compound  symmetry  case  theory  calculated minimum vertical band gap [eV]
NaLiMg₂F₆  Amm2, no. 38  at p = 10 GPa  MS2  8.368
ScBiAl2O6  R3  +1.6% uniaxial strain along [1-100]  B3LYP  4.692
Mg2LaNbO6  C2/m  -  HSE06@PBE  4.843
GeBi₂Te₄  -  isolated sheet  PBEsol  0.665